DFT results

HSE06 on r2SCAN geometries run on amorphous Ga-Zn oxide (Ga:Zn = 1:1), Ga atom (neighbours O at 1.78, 1.83 and 1.87 Å; nearest metal Ga at 2.83 Å; 2.29 Å from the defect) at an O vacancy holding one H (charge 0; as H on metal; the missing O was bonded to 2 Ga and 1 Zn; nearest metals Zn at 1.9 Å, Ga at 1.9 Å, Ga at 2.3 Å, Zn at 3.3 Å and Ga at 3.3 Å) (remark: a learned potential made the glass; this form is never the stable one in HSE06) finished: s-projected atomic spin population (PAW sphere) = 0.030 electrons, l = 1 projected spin population in the atom's PAW augmentation sphere = 0.069 electrons, on-site d spin population (PAW sphere) = 0.017 electrons
r²SCAN run on amorphous In-Zn-O with In:Zn = 1:2, Zn atom (neighbours O at 1.89, 1.93 and 2.03 Å; H at 1.66 Å; nearest metal Zn at 2.90 Å; 1.66 Å from the defect) at interstitial H (charge 0; as H on metal; nearest metals Zn at 1.7 Å, Zn at 1.8 Å, Zn at 2.5 Å, Zn at 3.1 Å and In at 3.3 Å) (remark: a learned potential made the glass; the structure isn't a minimum in HSE06; this form is never the stable one in HSE06) finished: s-projected atomic spin population (PAW sphere) = -0.001 electrons, l = 1 projected spin population in the atom's PAW augmentation sphere = 0.018 electrons, on-site d spin population (PAW sphere) = 0.034 electrons
r²SCAN run on amorphous indium gallium zinc oxide with an atomic ratio of In:Ga:Zn = 2:1:2, O atom (neighbours Ga at 1.88 Å (which has 4 O), Zn at 1.95 Å (3 O), Zn at 2.23 Å (4 O), In at 2.23 Å (6 O); 2.42 Å from the defect) at an O vacancy (charge +1; the missing O was bonded to 2 In and 2 Zn; nearest metals Zn at 1.8 Å, Zn at 1.9 Å, In at 2.2 Å, In at 2.6 Å and Ga at 3.3 Å) (remark: a learned potential made the glass; it may ionize in a larger cell; this form is never the stable one in HSE06) finished: s-projected atomic spin population (PAW sphere) = 0.006 electrons, l = 1 projected spin population in the atom's PAW augmentation sphere = 0.040 electrons
r²SCAN run on amorphous In-Ga-Zn oxide (In:Ga:Zn = 5:1:3), O atom (neighbours Zn at 1.92 Å (which has 4 O), Zn at 2.10 Å (4 O), In at 2.12 Å (5 O), In at 2.29 Å (4 O); 2.8 Å from the defect) at an O vacancy (charge +1; the missing O was bonded to 3 In and 1 Zn; nearest metals In at 1.9 Å, In at 2.1 Å, In at 2.7 Å, Zn at 2.7 Å and In at 3.6 Å) (remark: a learned potential made the glass; it may ionize in a larger cell; this form is never the stable one in HSE06) finished: s-projected atomic spin population (PAW sphere) = 0.006 electrons, l = 1 projected spin population in the atom's PAW augmentation sphere = 0.046 electrons
LAK on r2SCAN geometries run on underdense amorphous InGaZnO4 of density 4.75 g/cm³, In atom (neighbours O at 2.08, 2.11, 2.27 and 2.39 Å; nearest metal Ga at 3.07 Å; 2.01 Å from the defect) with the most spin in its sphere at an O vacancy (charge +1; the missing O was bonded to 3 In and 1 Ga; nearest metals In at 2.0 Å, In at 2.3 Å, In at 2.5 Å, Ga at 2.7 Å and Zn at 3.5 Å) (remark: a learned potential made the glass; this form is never the stable one in HSE06) finished: s-projected atomic spin population (PAW sphere) = 0.129 electrons, l = 1 projected spin population in the atom's PAW augmentation sphere = 0.077 electrons, on-site d spin population (PAW sphere) = 0.001 electrons
r²SCAN run on amorphous Ga-Zn-O with Ga:Zn = 1:5, Ga atom (neighbours O at 1.82, 1.83 and 1.91 Å; nearest metal Zn at 2.52 Å; 4.7 Å from the defect) with the most spin in its sphere at an O vacancy holding one H (charge 0; as H on metal; the missing O was bonded to 1 Ga and 3 Zn; nearest metals Ga at 1.7 Å, Zn at 2.2 Å, Zn at 2.3 Å, Zn at 2.7 Å and Zn at 3.3 Å) (remark: a learned potential made the glass; it may ionize in a larger cell; this form is never the stable one in HSE06) finished: s-projected atomic spin population (PAW sphere) = 0.087 electrons, l = 1 projected spin population in the atom's PAW augmentation sphere = 0.103 electrons, on-site d spin population (PAW sphere) = 0.011 electrons
HSE06 on r2SCAN geometries run on amorphous indium gallium zinc oxide with an atomic ratio of In:Ga:Zn = 1:3:2, O atom (neighbours Ga at 1.80 Å (which has 3 O), Zn at 1.92 Å (4 O), Ga at 1.95 Å (5 O); 2.48 Å from the defect) at an O vacancy (charge +1; the missing O was bonded to 2 In, 1 Ga and 1 Zn; nearest metals In at 1.7 Å, Ga at 1.8 Å, Zn at 2.6 Å, In at 2.6 Å and Ga at 3.7 Å) (remark: a learned potential made the glass; this form is never the stable one in HSE06) finished: s-projected atomic spin population (PAW sphere) = 0.003 electrons, l = 1 projected spin population in the atom's PAW augmentation sphere = 0.062 electrons
LAK on r2SCAN geometries run on amorphous Ga-Zn-O with Ga:Zn = 1:2, O atom (neighbours Ga at 1.87 Å (which has 4 O), Zn at 2.01 Å (4 O), Zn at 2.03 Å (5 O), Zn at 2.36 Å (4 O); 2.66 Å from the defect) at interstitial H (charge 0; as H on metal; nearest metals Zn at 1.6 Å, Zn at 1.7 Å, Ga at 2.6 Å, Zn at 2.7 Å and Zn at 2.9 Å) (remark: a learned potential made the glass; the structure isn't a minimum in HSE06; this form is never the stable one in HSE06) finished: s-projected atomic spin population (PAW sphere) = 0.003 electrons, l = 1 projected spin population in the atom's PAW augmentation sphere = 0.073 electrons
HSE06 on r2SCAN geometries run on amorphous In-Zn-O with In:Zn = 5:1, O atom (neighbours In at 2.14 Å (which has 5 O), In at 2.23 Å (6 O), In at 2.27 Å (6 O), In at 2.34 Å (4 O); 4.75 Å from the defect) at an O vacancy holding one H (charge 0; as H on metal; the missing O was bonded to 3 In and 1 Zn; nearest metals Zn at 2.1 Å, In at 2.1 Å, In at 2.2 Å, In at 2.4 Å and In at 3.4 Å) (remark: a learned potential made the glass; it may ionize in a larger cell; this form is never the stable one in HSE06) finished: s-projected atomic spin population (PAW sphere) = 0.007 electrons, l = 1 projected spin population in the atom's PAW augmentation sphere = 0.049 electrons
HSE06 on r2SCAN geometries run on amorphous indium gallium zinc oxide with an atomic ratio of In:Ga:Zn = 1:2:1, O atom (neighbours Ga at 1.94 Å (which has 5 O), Ga at 1.97 Å (4 O), Zn at 2.09 Å (3 O), In at 2.20 Å (5 O); 2.48 Å from the defect) at an O vacancy (charge +1; the missing O was bonded to 1 Ga and 3 Zn; nearest metals Zn at 1.8 Å, Zn at 1.8 Å, Zn at 2.1 Å, Ga at 2.7 Å and In at 3.5 Å) (remark: a learned potential made the glass; it may ionize in a larger cell; this form is never the stable one in HSE06) finished: s-projected atomic spin population (PAW sphere) = 0.005 electrons, l = 1 projected spin population in the atom's PAW augmentation sphere = 0.025 electrons
LAK on r2SCAN geometries run on amorphous Ga-Zn-O with Ga:Zn = 2:1, Ga atom (neighbours O at 1.78, 1.82, 1.89 and 2.00 Å; nearest metal Ga at 2.75 Å; 2.42 Å from the defect) at an O vacancy (charge +1; the missing O was bonded to 2 Ga and 1 Zn; nearest metals Ga at 1.5 Å, Zn at 2.3 Å, Ga at 2.4 Å, Ga at 3.0 Å and Ga at 3.1 Å) (remark: a learned potential made the glass; this form is never the stable one in HSE06) finished: s-projected atomic spin population (PAW sphere) = 0.000 electrons, l = 1 projected spin population in the atom's PAW augmentation sphere = 0.007 electrons, on-site d spin population (PAW sphere) = 0.008 electrons
HSE06 on r2SCAN geometries run on amorphous In-Ga-Zn oxide (In:Ga:Zn = 1:1:2), O atom (neighbours Zn at 1.98 Å (which has 4 O), Zn at 2.01 Å (4 O), Zn at 2.12 Å (4 O), In at 2.25 Å (5 O); 2.31 Å from the defect) at interstitial H (charge 0; as H on metal; nearest metals Zn at 1.8 Å, Zn at 2.4 Å, Zn at 2.4 Å, Zn at 2.7 Å and Zn at 3.1 Å) (remark: a learned potential made the glass; this form is never the stable one in HSE06) finished: s-projected atomic spin population (PAW sphere) = 0.006 electrons, l = 1 projected spin population in the atom's PAW augmentation sphere = 0.123 electrons
HSE06 on r2SCAN geometries run on amorphous In-Ga-O with In:Ga = 1:5, Ga atom (neighbours O at 1.88, 1.90 and 1.92 Å; nearest metal Ga at 3.08 Å; 1.9 Å from the defect) with the most spin in its sphere at an O vacancy holding one H (charge 0; as H on metal; the missing O was bonded to 1 In and 3 Ga; nearest metals Ga at 1.9 Å, Ga at 2.1 Å, In at 2.3 Å, Ga at 2.3 Å and In at 3.5 Å) (remark: a learned potential made the glass; it may ionize in a larger cell; this form is never the stable one in HSE06) finished: s-projected atomic spin population (PAW sphere) = 0.168 electrons, l = 1 projected spin population in the atom's PAW augmentation sphere = 0.096 electrons, on-site d spin population (PAW sphere) = 0.011 electrons
HSE06 on r2SCAN geometries run on amorphous indium gallium zinc oxide with an atomic ratio of In:Ga:Zn = 10:1:1, O atom (neighbours In at 2.05 Å (which has 3 O), In at 2.07 Å (5 O), In at 2.08 Å (5 O); 2.78 Å from the defect) at an O vacancy (charge +1; the missing O was bonded to 3 In; nearest metals In at 1.7 Å, In at 2.2 Å, In at 2.3 Å, In at 3.2 Å and In at 3.6 Å) (remark: a learned potential made the glass; this form is never the stable one in HSE06) finished: s-projected atomic spin population (PAW sphere) = 0.005 electrons, l = 1 projected spin population in the atom's PAW augmentation sphere = 0.056 electrons
r²SCAN run on Ga2O3 in the amorphous state, Ga atom (neighbours O at 1.83, 1.85, 1.86 and 1.87 Å; nearest metal Ga at 3.09 Å; 4.55 Å from the defect) at an O vacancy (charge +1; the missing O was bonded to 3 Ga; nearest metals Ga at 1.6 Å, Ga at 1.9 Å, Ga at 2.3 Å, Ga at 3.0 Å and Ga at 3.7 Å) (remark: a learned potential made the glass; this form is never the stable one in HSE06) finished: s-projected atomic spin population (PAW sphere) = 0.003 electrons, l = 1 projected spin population in the atom's PAW augmentation sphere = 0.003 electrons, on-site d spin population (PAW sphere) = 0.002 electrons
r²SCAN run on amorphous In-Ga-O with In:Ga = 3:1, O atom (neighbours Ga at 1.80 Å (which has 4 O), In at 2.12 Å (6 O), In at 2.16 Å (5 O); 5.28 Å from the defect) at an O vacancy holding one H (charge 0; as H on metal; the missing O was bonded to 2 In and 2 Ga; nearest metals Ga at 2.0 Å, In at 2.3 Å, Ga at 2.4 Å, In at 2.4 Å and Ga at 3.4 Å) (remark: a learned potential made the glass; it may ionize in a larger cell; this form is never the stable one in HSE06) finished: s-projected atomic spin population (PAW sphere) = 0.006 electrons, l = 1 projected spin population in the atom's PAW augmentation sphere = 0.051 electrons